(101) surface of α-cristobalite SiO2 with a single-silanol density of 4.9 nm⁻², Sc atom (in C10H10O3Sc; bonded to 6 C, and to 2 O of the surface) of the adsorbed product of the step O-Sc(C5H5)2* + O3 → O-Sc(C5H5)(C5H5O3)* (earlier: ScCp3 binds at O-H and loses Cp as CpH), adsorbed at an areal density of 0.61/nm² / PBEsol ΔSCF on r2SCAN+rVV10 geometries (remark: not checked against measurements; the product may have lower forms; less sure for a transition metal in a compound) / core-level Sc 2p3/2 binding-energy shift (relative to Sc bonded to 15 C in gaseous ScCp3): 0.04 eV